Computed values

crystal  space group  system  theory  remark  result
amorphous SiO<sub>2</sub> (4.1 OH/nm²)  -  etch step (*O)2SiF2 + HF(g) + NH3(g) → (*O)SiF3 + *OH + NH3(g) (HF breaking the Si-O back bond, with NH3 as the proton's relay; once the site has reacted with 1 HF), site with one Si atom initially bonded to two F (1.57, 1.58 Å) and two O (1.59, 1.61 Å), 1.45 nm² surface cell  r2SCAN+rVV10  this method missed its lab check on barriers; a higher saddle may lie on the way; one patch of a glass that a learned potential made; one site of one small amorphous model; the surface is metastable, as it has a lower form  activation energy from the adsorbed state 0.59 eV; transition-state energy relative to the separated reactants -1.26 eV; E<sub>a</sub>,rev (from an intermediate) 0.52 eV; maximum energy climb along the path through desorption, from any state to a later one 1.18 eV
a-Si<sub>3</sub>N<sub>4</sub> with 4.3 NH<sub>2</sub>/nm² and 4.3 NH/nm²  -  reaction N-H* + Ti(NMe2)4 → N-Ti(NMe2)3* + HNMe2 (Ti(NMe2)4 = tetrakis(dimethylamido)titanium) at a full inhibitor layer of acetylacetone (enol) (bound by Hacac + NH2* → C5H7O2* + NH3; 3.4 per nm²), less one molecule per cell,, slab cell with a surface area of 1.16 nm²  r2SCAN+rVV10  not checked against measurements; its edge-sharing tetrahedra may be unusually reactive; one patch of a glass that a learned potential made; the slab has a lower form  energy change of reaction from isolated reactants to adsorbed products 1.50 eV; E(separated products) − E(separated reactants) 0.55 eV
CH<sub>3</sub>CH<sub>2</sub>OH(ads) → CH<sub>2</sub>CH<sub>2</sub>OH(ads) + H(ads) on the Ir(111) surface  -  -  harmonic transition-state theory on optB88-vdW//rev-vdW-DF2  the same calculation in rev-vdW-DF2 missed its lab check on barriers  200 °C forward rate constant, log10(k/s⁻¹) 5.1; 300 °C forward rate constant, log10(k/s⁻¹) 6.3; 400 °C forward rate constant, log10(k/s⁻¹) 7.1; log10 of the site-normalized backward rate constant in s⁻¹ at unit coverages, 300 °C 5.3; reactive sticking coefficient at 300 °C (log10) -3.5
cubic Y<sub>2</sub>O<sub>3</sub>  Ia-3  O<sub>i</sub>, charge +1, spin 1/2, about C1 symmetry, nucleus: O with 4 Y at 2.26 to 2.35 Å, 2.85 Å from the atom with the most spin  r2SCAN on HSE06 geometries  in a test radical the isotropic part was over 25% off the all-electron value  isotropic hyperfine interaction with the oxygen-17 nucleus -7.10 MHz; electron–nuclear dipolar coupling constant T for ¹⁷O (A∥ = A<sub>iso</sub> + 2T) -7.50 MHz
β-Ga<sub>2</sub>O<sub>3</sub>  -  Mo<sub>Ga</sub>, 4i lattice site, nearest-neighbour shell of 4 O atoms, mean separation 1.85 Å  hybrid DFT (HSE06)  -  ZPL position for electron capture by a center of charge +3 2.53 eV; lattice reorganization energy λ (e⁻ capture, initial q = +3) 1.13 eV; mean energy of the phonons coupled to electron capture by a center of charge +3 90 meV; lower bound on the Huang–Rhys factor S for electron capture in charge state +3 12.6; classical barrier for nonradiative electron capture in the +3 charge state 0.43 eV; photoluminescence peak energy for radiative recombination of a conduction-band electron with the defect in charge state +3 1.40 eV
otherwise H-covered Si(110)  -  band of the antisymmetric stretch of H bonded to two Si (one mode per cell) at the reacting site after the step SiH3* → SiH* + H2(g) (at two bonded surface atoms (Ge-SiH3 and Ge-H)), 1.3 nm² cell  DFT (PBEsol)  not checked against measurements; the product may have lower forms; rough, from few k-points  in-plane IR intensity per cell (x + y) 2400 km/mol
an isolated pair of neutral Ti and Ni atoms  -  lowest electronic state found, positive if the Ni end is positive  scalar-relativistic r2SCAN  -  μ(R = 1.8 Å) -1.52 D
CHCHCHCHCH* → CHCHCCHCH* + H* on the Si-terminated NiSi<sub>2</sub>(111) surface  -  -  harmonic transition-state theory on optB88-vdW//rev-vdW-DF2  the same calculation in rev-vdW-DF2 missed its lab check on barriers  200 °C forward rate constant, log10(k/s⁻¹) 3.2; 300 °C forward rate constant, log10(k/s⁻¹) 5.0; 400 °C forward rate constant, log10(k/s⁻¹) 6.2; log10 of the site-normalized backward rate constant in s⁻¹ at unit coverages, 300 °C 2.9
electron-induced heterolysis Pt(PF<sub>3</sub>)<sub>3</sub> → Pt(PF<sub>3</sub>)<sub>2</sub>⁺ + PF<sub>3</sub>⁻ in the gas phase  -  -  PBE0-D3(BJ)//ωB97X-D3(BJ)  not checked against measurements  thermochemical reaction threshold ΔE(0 K) 10.18 eV
the aqueous cleavage of the Si-N bond of Si(NHSiH3)3-NH2 (a cluster model of silicon nitride) by H2SO4  -  3 further explicit waters, etchant at 1 mol/L, its parts already together, associative path  PBE0-D3(BJ)/SMD//B3LYP-D4  this method missed its lab check; the change with temperature is unreliable; ωB97M-V's Si-N barriers are far below those from measured etch rates  log10(k<sub>Eyring</sub>/s⁻¹) per bond at 80 °C with 1 mol/L pre-associated etchant 7.7; log10(k<sub>Eyring</sub>/s⁻¹) per bond at 160 °C with 1 mol/L pre-associated etchant 8.5
Ni_4 cluster on monolayer WSe<sub>2</sub>  -  adsorbed without reacting with the surface  DFT (PBEsol)  the same calculation in r2SCAN+rVV10 missed its lab check; rests on an intact structure that is metastable against reacting with the surface; the flat form isn't level  energy of the heaped or upright form less the flat-lying form -1.19 eV
Os on Al(111) in pseudomorphic registry  -  2 ML coverage  r2SCAN+rVV10  -  work function Φ 5.29 eV; shortest interfacial bond length to substrate Al 2.64 angstrom; size of the outermost atomic layer's Hirshfeld spin moment, per atom 0.00 μB; E<sub>d</sub> − E<sub>F</sub> of the surface layer -1.71 eV
a single Bi adatom on bare θ-TaN(0001), ending in Ta  -  -  rev-vdW-DF2  -  adatom–Ta bond length (shortest) at the most stable site 2.92 angstrom; height h at the preferred adsorption site, above the top atom of the clean surface 2.35 angstrom; Bader charge at the most stable site -0.37 e; unsigned Hirshfeld spin moment of the adatom in its ground-state adsorption site 0.00 μB
the gas-phase dissociation InMe(OH)2⁺ → InMe(OH) + OH⁺  -  -  ωB97M-V//ωB97X-D3(BJ)  not checked against measurements  E<sub>diss</sub> at 0 K 7.18 eV
Σ15 (5-12)[11-2] symmetric tilt grain boundary in diamond-cubic Ge  -  -  DFT (r2SCAN)  may depend on the cell's size  shortest Ge–Ge interatomic distance 2.37 angstrom
the reaction SiCl2I2* → SiClI2* + Cl* on Si-terminated PtSi(011) (axes b < a < c)  -  -  optB88-vdW//rev-vdW-DF2  the same calculation in rev-vdW-DF2 missed its lab check; a pose with a barely broken bond is lower; further bonds break past the saddle  activation energy from the adsorbed reactant 0.33 eV